amorphous HfO2 surface with an OH density of 6.7 nm⁻², reaction acetone → acetone* (bound by its C and its O), surface cell area 1.19 nm², p = 10 Pa by transition-state theory on optB88-vdW//r2SCAN+rVV10 (remark: r2SCAN+rVV10 missed its lab check on sticking probabilities; one patch of a glass that a learned potential made; with estimated vibrations) → log10 k_fwd (k_fwd in s⁻¹, adsorbed reactant) at 250 °C 6.1